DFT results

Within LDA, monoclinic Bi2S3 (P2_1/c, no. 14) (remark: without LO-TO splitting) is found to have a highest zone-center phonon of 289 cm-1.
trigonal GeNaSb (P3m1, no. 156) was studied in BEEF-vdW (remark: without LO-TO splitting), where its highest zone-center phonon equals 213 cm-1.